With r2SCAN, we obtain for ScUSe3 [Cmcm, no. 63] an energy of formation of -1.85 eV per atom.
Calculations on WPdAu [P4/nmm, no. 129] with r2SCAN yield an energy of formation of -0.01 eV per atom.
Calculations on IrWO6 [P2_1/c, no. 14] with r2SCAN yield an energy of formation of -1.40 eV per atom.
Calculations on SnTaTe2 [P63/mmc] with r2SCAN+rVV10 yield an energy of formation of -0.23 eV per atom.
Calculations on Ba2TaSe2S2 [I4/mmm, no. 139] with r2SCAN+rVV10 yield an energy of formation of -1.90 eV per atom.
Calculations on K3Li2ScF9 [P-3m1, no. 164] with r2SCAN yield an energy of formation of -3.21 eV per atom.
With r2SCAN, we obtain for Hf3PN6 [Cmc2_1, no. 36] an energy of formation of -1.42 eV per atom.
Calculations on Sc2MgHfAs4 [P2/m, no. 10] with r2SCAN yield an energy of formation of -1.25 eV per atom.
Calculations on Zr3Zn2In [P4/mmm] with r2SCAN yield an energy of formation of -0.33 eV per atom.
Calculations on Ti4Sb2N [Pbam, no. 55] with r2SCAN yield an energy of formation of -0.89 eV per atom.
With r2SCAN+rVV10, we obtain for RbTlIn2Br4 [P2/m, no. 10] an energy of formation of -1.05 eV per atom.
With r2SCAN, we obtain for ScMn2Ga4 [I4/mmm] an energy of formation of -0.38 eV per atom.